First-principles data

amorphous SiO2 with a surface OH density of 4.1 nm⁻², band of the rock of CH2 bonded to two C (mixed with the rock of CH3 bonded to C; one mode per cell) at the reacting site before the step O-H* + O-Ru(EtCp)* → (O)2Ru* + EtCpH (earlier: Ru(EtCp)(dmpd) binds at O-H and loses dmpd as Hdmpd; dmpd = 2,4-dimethylpentadienyl), 1.5 nm² cell
functional: r²SCAN+rVV10
remark: such values missed their lab check in r2SCAN+rVV10; one small patch, and a learned potential made the glass
harmonic frequency: 793 cm^-1
harmonic frequency with H replaced by D: 607 cm^-1

(10-10)-oriented β-Si3N4 with 4.5 NH2 and 4.5 NH surface species per nm², band of the rock of NH2 bonded to Si (the higher in wavenumber of 2 such; one mode per cell) at the reacting site after the step N-H* + Hf(NMe2)4 → N-Hf(NMe2)3* + HNMe2, 1.3 nm² cell
functional: r²SCAN+rVV10
remark: such values missed their lab check in r2SCAN+rVV10; the product may have lower forms
harmonic frequency: 935 cm^-1
harmonic frequency with H replaced by D: 731 cm^-1

clean, 2×1-reconstructed (001) face of silicon, band of the Si-C stretch of CH3 bonded to Si (one mode per cell) at the reacting site after the step SiH3CH3(g) → SiH2CH3* + H* (at the two atoms of one dimer (bare Si and bare Ge)), 2.4 nm² cell
functional: r²SCAN+rVV10
remark: the product may have lower forms
harmonic frequency: 709 cm^-1
harmonic frequency with H replaced by D: 631 cm^-1